Compound & Space group & Functional & Remark & ΔH_mix relative to NbRhPtZn (I-4m2) and VRhPtZn (I-4m2) [meV/atom] \\
\hline
NbVRh2Pt2Zn2 & C222 & PBEsol+SOC & doubtful: it includes the strain energy of another functional's geometry & 4.749 \\